[LC-ωPBE-D3(BJ)/SMD//B3LYP-D4 with no outer waters] aqueous conversion of [HfF3(H2O)5]⁺ (dodecahedral, singlet) to [HfF3(H2O)3]⁺ (octahedral, singlet), H₂O(l) used to balance the equation (remark: not checked against measurements; a structure keeps a stray imaginary mode): standard Gibbs energy change at 25 °C = -13.2 kJ/mol
[ωB97M-V//ωB97X-D3(BJ)] gas-phase ion-pair formation e⁻ + TaMeCl3 → TaMeCl2⁺ + Cl⁻ + e⁻ (remark: not checked against measurements): thermochemical threshold energy at 0 K = 8.21 eV
[PBEsol] diffusion of the O vacancy along the (001) twin boundary in monoclinic HfO2, net charge +2 e (remark: not checked against measurements; no finite-size charge correction): migration barrier (along [100]) = 1.35 eV, migration barrier (along [010]) = 1.17 eV, migration barrier in the easiest direction minus the bulk's = 0.39 eV
[r²SCAN] amorphous InGaZnO_x (In/Ga/Zn molar ratio 2/1/3), O atom (neighbours Zn at 2.00 Å (which has 4 O), In at 2.13 Å (5 O), Zn at 2.14 Å (4 O), Zn at 2.14 Å (5 O); 2.81 Å from the defect) at an O vacancy holding one H (charge +1; as H on metal; the missing O was bonded to 2 In and 1 Zn; nearest metals Zn at 1.8 Å, In at 2.0 Å, In at 2.3 Å, In at 3.3 Å and Zn at 3.5 Å) (remark: not checked against measurements; a learned potential made the glass; without the cell's charged background, about 0.2 eV higher per unit of positive charge; with the core hole its sign may differ): initial-state O 1s binding-energy shift (relative to its element's mean in the defect-free film) = 0.05 eV, initial-state O 1s binding-energy shift (relative to the same atom without the defect) = 0.29 eV
[DD-PBE0 on HSE06 geometries] sapphire (aluminum oxide), (C_O + N_O) complex, charge 0, spin 1/2, about C1 symmetry, nucleus: Al with 5 O at 1.87 to 2.00 Å and 1 C at 2.04 Å, 2.04 Å from the atom with the most spin (remark: the isotropic part lacks core polarization): isotropic ²⁷Al hyperfine coupling a = 41.6 MHz, axial ²⁷Al hyperfine coupling b (A∥ = a + 2b) = 6.32 MHz
[rev-vdW-DF2] the reaction C2H2* → 2 CH* on Al-terminated Al3Ti(110) (remark: this method missed its lab check): activation barrier from the adsorbed reactant = 0.77 eV, energy of the transition state relative to the gas-phase reactant = -1.51 eV
[r2SCAN-D4/SMD//B3LYP-D4] the aqueous cleavage of the In-N bond of InCl2(H2O)-NH2 (a cluster model of InN) by HBr, 3 further explicit waters, etchant at 1 mol/L, its parts already together, a path on which the metal first binds the new group (remark: this method missed its lab check; the vibrations don't confirm a saddle; includes the metal's uptake of water; the metal may hold too few waters): Gibbs energy of the first transition state relative to the separated reactants (In-Br forms, 25 °C) = -26.9 kJ/mol
[PBEsol] polar orthorhombic (Pca21) HfO2 with Si on 3.12% of the cation sites and uncompensated vacancies on 1.56% of the O sites, stress-free, one quasi-random Hf31SiO63 cell, single domain, axis 1 the long one and 3 along the polarization as counted from fluorite (remark: not checked against measurements): elastic constant C44 = 89 GPa, elastic constant C55 = 84 GPa, elastic constant C66 = 123 GPa
[PBE0-D3(BJ)//ωB97X-D3(BJ)] gas-phase dissociative electron attachment e⁻ + MoCl2(OEt) → MoCl2⁻ + OEt (remark: not checked against measurements; a structure keeps a stray imaginary mode): thermochemical threshold energy at 0 K = 1.35 eV
[PBEsol ΔSCF on r2SCAN geometries] wurtzite AlN (P63mc), O on N's site next to a vacancy of Al, charge -2, atom: Al with 1 O at 1.82 Å and 3 N at 1.87 to 1.89 Å, 1.8 Å from the defect (remark: such values missed their lab check, which had only other elements): core-level Al 2p binding-energy shift (relative to the perfect crystal) = -0.35 eV
[r²SCAN] ordered Hf₀.₅Zr₀.₅O₂ (Pc), (C_O + Si_Hf) complex, polar orthorhombic phase, Hf and Zr in alternate (001) planes, charge +4, at a 4-fold site of O, C1 symmetry, atom: the defect's C, with 2 O and 1 Si as neighbours: on-site force constant (stiffest axis, with all other atoms held) = 63.6 eV/Å², on-site force constant (middle axis, with all other atoms held) = 59.3 eV/Å², on-site force constant (softest axis, with all other atoms held) = 15.8 eV/Å²
[harmonic transition-state theory on optB88-vdW//rev-vdW-DF2] the reaction CH3C(CH3)CHC(CH3)CH3* → Hdmpd* + H* on Ru(10-11), Hdmpd: 2,4-dimethyl-1,3-pentadiene (remark: the same calculation in rev-vdW-DF2 missed its lab check on barriers): log10 of the forward rate constant in s⁻¹ (200 °C) = 12.6, log10 of the forward rate constant in s⁻¹ (300 °C) = 12.8, log10 of the forward rate constant in s⁻¹ (400 °C) = 12.9, log10 of the backward rate constant in s⁻¹ (300 °C, per site at unit coverages) = 5.4
[r²SCAN] germanium (Ge), Mnᵢ defect, ground-state configuration along the migration path (remark: this method missed its lab check): relaxation volume (charge +2, Fermi level at the valence band top) = 16.3 Å³, relaxation volume (charge +2, Fermi level at the conduction band bottom) = 31.2 Å³
[rev-vdW-DF2] formation of Mo(CH₃C(O)CHC(CH₂)O)(acac)* and OH* from Mo(acac)2* and O* on Mo(321), acac: acetylacetonate (remark: this method missed its lab check): activation barrier from the separately adsorbed reactants = 1.01 eV
[rev-vdW-DF2] Ru(C₆H₆)(ads) on RuAl(100) with Al termination (remark: this method missed its lab check): formation energy (against Ru(s), CH4(g) and H2(g)) = 5.60 eV
[ωB97X-D3(BJ)] reactant complex of the gas-phase reaction Zr(N(CH3)2)4 + SiH3NHSiH3 → Zr(N(SiH3)2)(N(CH3)2)3 + HN(CH3)2, singlet; second reactant: a molecular model of an imide bridge; surface modeled: silicon nitride: entropy at 298 K and 1 bar relative to the separated reactants = -237.1 J/(mol K), N-Si distance (additional bond between the two reactants) = 2.03 Å, N-Si Mayer bond order (additional bond between the two reactants) = 0.55, total Hirshfeld charge on the first reactant's atoms = 0.14 e
[r2SCAN on r2SCAN+rVV10 geometries] bare TiN (100) substrate, Mo atom (in F5Mo; bonded to 5 F, and to N of the surface) of the adsorbed product of the step MoF6 → MoF5* + F*, at a coverage of 0.86/nm² (remark: the program warned about the relaxation's electronic state; may be in another magnetic state; the product may have lower forms): Bader charge of Mo (ground state) = 2.17 e, Bader charge of Mo (with the core hole, counting its charge) = 1.88 e, local spin moment of Mo (ground state) = -0.01 μB, local spin moment of Mo (with the core hole) = 1.76 μB, adsorbate's gain of Bader electrons with the core hole (which overstates the charge transfer) = 1.15
[a collision-limit estimate on CCSD(T)//PBE0-D3(BJ)] gas-phase reaction TaCl5(CO) → TaCl5 + CO (remark: not checked against measurements; at the collision or kT/h limit): log10 of an upper bound on the high-pressure rate constant in s⁻¹ (200 °C) = 13.0
[r2SCAN+rVV10] amorphous Si2N2O, reaction Si-N + H2O → Si-OH + H-N of one molecule with one Si-N bond, at one 1.87 Å bond picked for a low product, with the attacked Si bonded to 1 O and 3 N, and the leaving N to 3 Si at angles of 89° and 153° to the bond, in the product (remark: a learned potential made the glass): Bader charge of the attacked Si = 3.17 e, Bader charge of the leaving N = -2.02 e, Bader charge of the molecule's O = -1.48 e, Bader charge of the transferred H = 0.47 e
[B3LYP-D4/C-PCM] the second transition state in the aqueous cleavage of the Si-N bond of SiCl(OH)2-NHSiH3 (a cluster model of nitride with leftover Cl) by HF, 3 further explicit waters, etchant at 1 mol/L, associative path; at this point: H transfer: Si-N distance (bond to the leaving group) = 1.791 Å, magnitude of the imaginary frequency = 928 cm-1
[one-shot HSE06 on r2SCAN+rVV10 orbitals and geometries] vacuum-separated ZrO₂ (110) slab containing 8 cation planes and constructed from the non-centrosymmetric orthorhombic structure (space group Pca2_1), clean slab with relaxed in-plane lattice vectors, areas from the initial (as-cut) cell, polar axis along [001] (remark: not checked against measurements; the k-mesh can miss a band edge): ionisation energy (mean of both faces) = 6.67 eV, electron affinity (mean of both faces) = 1.44 eV, calculated band gap (counting any surface states) = 5.23 eV
[HSE06 on r2SCAN geometries] amorphous InGaZnO_x (In/Ga/Zn molar ratio 4/2/3), Ga atom (bonded to 4 O; 3.86 Å from the defect) at interstitial H (charge -1; as H on metal; nearest metals Ga at 1.6 Å, Zn at 2.0 Å, In at 2.7 Å, Zn at 3.0 Å and Zn at 3.3 Å) (remark: such values missed their lab check; a learned potential made the glass; usually not the lowest form at this charge): quadrupole coupling C_Q of ⁷¹Ga = 10.3 MHz
[ωB97M-V with measured sublimation enthalpies and rev-vdW-DF2's formation energy of the solid] reaction Ru(Me-amd)2(CO)2(g) + 3 [Al(N(CH3)2)3]2(g) → RuAl6(s) + 2 CH3CHNCH3(g) + 9 HN(CH3)2(g) + 9 CH3NCH2(g) + CH2NH(g) + HCN(g) + 2 CO(g), Me-amd: N,N'-dimethylacetamidinate (remark: this method missed its lab check): reaction enthalpy at 298 K = 23.09 eV
[DD-PBE0 on HSE06 geometries] beta-silicon nitride, (P_Si + P_Si) complex, charge -1, spin 1/2, about C1 symmetry, nucleus: Si with 4 N at 1.73 to 1.75 Å, 2.88 Å from the atom with the most spin (remark: this charge is never the stable one): net spin on the atom (in its Voronoi cell) = 0.016 electrons
[LAK + defect scattering theory] molybdenum disilicide (MoSi₂) (I4/mmm), Cu_Mo defect (remark: not checked against measurements; only the initial slope, as a whole at.% may add far less): residual resistivity in the dilute limit (averaged over directions) = 116 μΩ cm per at.%
[HSE06 on r2SCAN geometries] amorphous oxide of In and Ga in the atomic ratio 3:1, O atom (bonded to 3 In and 1 Ga; 3.85 Å from the defect) at interstitial H (charge -1; as H on metal; nearest metals Ga at 1.5 Å, Ga at 3.0 Å, In at 3.0 Å, Ga at 3.1 Å and Ga at 3.2 Å) (remark: such values missed their lab check; a learned potential made the glass; usually not the lowest form at this charge): quadrupole coupling C_Q of ¹⁷O = -2.04 MHz
[transition-state theory on optB88-vdW//r2SCAN+rVV10] bare W(110) surface, reaction Hf(NMe2)4 → C8H23HfN4* + H* (by C-H scission; Hf(NMe2)4 = tetrakis(dimethylamido)hafnium) at a full inhibitor layer of chlorotrimethylsilane (bound by SiMe3Cl → SiC3H9* + Cl*; 2.0 per nm²), 1.48 nm² slab cell, gas phase at 10 Pa (remark: not checked against measurements; the inhibitors move aside, over an unknown barrier; with estimated vibrations): Arrhenius activation energy of the reaction from the adsorbed state (250 °C) = 0.80 eV, log10 of the rate constant of the reaction from the adsorbed state in s⁻¹ (250 °C) = 0.8, log10 of the reaction probability per collision (250 °C) = -8.5
[HSE06 on r2SCAN geometries] In₂O₃ (Ia-3) doped on In sites at an atomic ratio Sb/(Sb + In) = 6.25% (1.9×10²¹ cm⁻³), periodic neutral impurity centers, 6 O in the first coordination shell, pristine r2SCAN lattice vectors, non-SOC calculation (remark: not checked against measurements): shift of the valence band edge on doping (aligned at the host's cores) = -0.068 eV, spectral weight kept by the valence band edge = 95 %, share of the valence band edge on Sb = 0.3 %
[scalar-relativistic MP2] pair of neutral Be and Hg atoms in vacuum, spin-polarized (unrestricted), lowest state found (remark: unlike r2SCAN's): net number of unpaired spins (1.4 Å apart) = 0.00, net number of unpaired spins (1.5 Å apart) = 0.00
[r²SCAN] amorphous In-Ga-Zn oxide (In:Ga:Zn = 5:1:6), O atom (bonded to 3 In and 1 Ga; to 2 In and 1 Ga without the defect; 3.30 Å from the defect) at interstitial H (charge -1; as a hydroxyl; nearest metals In at 2.6 Å, In at 2.7 Å, In at 2.7 Å, Zn at 2.8 Å and Ga at 2.9 Å) (remark: such values missed their lab check; a learned potential made the glass; metals trap two of the electrons, and in HSE06 such forms are almost never as stable as charge +1; includes a lasting rearrangement of the glass): quadrupole coupling C_Q of ¹⁷O = 2.20 MHz, field-gradient asymmetry η = 0.35
[ωB97M-V//ωB97X-D3(BJ)] gaseous AuCl2, name: gold dichloride: Cl 3p share of the orbital emptied by vertical ionization = 77 %, Au 5d share of the orbital emptied by vertical ionization = 22 %, root-mean-square radius of the orbital emptied by vertical ionization = 2.2 Å
[ωB97M-V without VV10//ωB97X-D3(BJ)] gaseous CFBrI, name: bromofluoroiodomethyl radical: dipole moment = 0.74 D